Computed values

## TaNbGe (Fmmm)
r2SCAN+D3(BJ)+SOC results
DOS near E$_{F}$ (about ±0.2 eV): 0.557 states/eV per atom